adsorbed Si₂Cl₆ on the Si-terminated CoSi₂(111) slab with a preadsorbed acac coverage of 3.4 nm⁻², 1.49 nm² cell, acac: acetylacetonate / rev-vdW-DF2 (remark: the surface itself rearranges; the layer rearranges into a lower form than its reference; the layer has a lower arrangement that the search missed) / longest chlorine-silicon bond length in the adsorbate: 2.06 Å / r(Si–Si) within the adsorbate: 2.35 Å